Al4NAsSb2 [R3m] was studied in rev-vdW-DF2, where its density of states within about 0.2 eV of the Fermi level equals 0.166 states/eV per atom. NbTi3Al4 [Pmmm] (on the lattice of NbTi3Si4) was studied in PBE, where its density of states within about 0.2 eV of the Fermi level equals 0.738 states/eV per atom. FeF2 [P42/mnm] was studied in PBEsol (remark: not the ground state), where its density of states within about 0.2 eV of the Fermi level equals 0.488 states/eV per atom, its spin polarisation near the Fermi level equals -100 % and its largest spin moment on one atom equals 3.585 μB. Experimentally, it has an ordered moment of 4 μB (for Fe, 23 K). Within MS2, Cu2Al3 [Immm] (+1.6% [100] uniaxial strain) is found to have a density of states within about 0.2 eV of the Fermi level of 0.346 states/eV per atom. Within LDA, InBSb2 [R3m] is found to have a density of states within about 0.2 eV of the Fermi level of 0.196 states/eV per atom and a mean Fermi velocity of 4.734 10⁵ m/s. Within PBE, bcc Pt is found to have a density of states within about 0.2 eV of the Fermi level of 0.995 states/eV per atom and a mean Fermi velocity of 6.679 10⁵ m/s. Within PBEsol, GaAlBi2 [P3m1] (-1.5% [0001] uniaxial strain) is found to have a density of states within about 0.2 eV of the Fermi level of 0.044 states/eV per atom, an energy relative to the unstrained cell of 1.787 meV/atom and a uniaxial stress, positive in tension of -1.179 GPa. Within PBEsol, AlB4N3Sb2 [Cm] is found to have a density of states within about 0.2 eV of the Fermi level of 0.237 states/eV per atom.